| Formula | Space group | System | Theory | Remark | Result | measured |
|---|---|---|---|---|---|---|
| barium ruthenium aluminum oxide Ba2RuAlO6 | R-3m, #166 | v_{O} (q = 0) (site 2 of 2), 40 atoms per supercell | DFT-PBEsol | not the ground state; doubtful: the moment doesn't fit the electron count, so bands are partly filled on this k-mesh | net spin magnetic moment per cell 9.509 μB; largest on-site spin moment 1.476 μB | - |
| Hf2S3Se | Pm | neutral Hf interstitial, 24-atom cell | WC | - | theoretical maximum gap around the Fermi energy 0.595 eV; theoretical HOMO-LUMO gap 0.000 eV | - |
| Ga12Te5SeS4 | P2/m, #10 | - | MACE-MPA-0 (machine-learned potential) | - | volume per atom 23 A^3/atom | - |
| barium boride | Pm-3m, #221 | - | DFT (r2SCAN) | - | lattice parameter a 4.267 Å; mass per unit volume 4.321 g/cm^3; mean nearest-neighbour distance 1.954 Å; shortest interatomic distance 1.756 Å | a = 4.262 Å (cubic), density 4.39 g/cm³ |
| Ca2Cu4GeAs3 | C222, #21 | Sb_{As} (4-fold site), substitution level 1/9 | hybrid DFT (HSE06) | - | substitution energy E_sub 0.3 eV | - |
| Al2SiO5 | Pnnm | Li substituting for Si, 1 in 4 | r²SCAN+D4 | - | theoretical maximum gap around the Fermi energy 4.559 eV; theoretical HOMO-LUMO gap 0.677 eV | undoped Al2SiO5 (andalusite, Pnnm): band gap 9.2 eV (300 K, normal-incidence specular reflectance) |
| MgPb2SSe2 | Imm2, #44 | - | hybrid DFT (HSE06) | - | lattice parameter a 4.092 Å; b-axis length 5.952 Å; lattice parameter c 12.57 Å; mass per unit volume 6.819 g/cm^3; mean nearest-neighbour distance 2.830 Å; shortest interatomic distance 2.647 Å | - |
| TiV2Si6 | C222 | (001) surface, 6.4 Å film | r²SCAN+D3(BJ)-ATM | - | work function Φ 4.1 eV | - |
| strontium vanadium oxide SrV3O7 | Pmmn, #59 | Mn_{V} (10-fold site), substitution level 1/12 | DD-r²SCANH | - | theoretical maximum gap around the Fermi energy 3.834 eV; theoretical HOMO-LUMO gap 3.834 eV; net spin magnetic moment per cell 14 μB; largest on-site spin moment 2.735 μB | - |
| Co2PtNi8 | C2/m | - | hybrid DFT (HSE06) | - | density of states N(E) averaged over approximately EF ± 0.4 eV 0.364 states/eV per atom | - |
| Ca2PdCuP2 | P-6m2 | Zr substituting for Ca, 1 in 18 | optB88-vdW | doubtful: it includes the strain energy of another functional's geometry | substitution energy E_sub 0.2 eV | - |
| Tl2GeSe3 | P-1, #2 | As_{Se} (site 2 of 3), substitution level 1/18 | DFT (r2SCAN) | - | substitution energy E_sub 2.0 eV | - |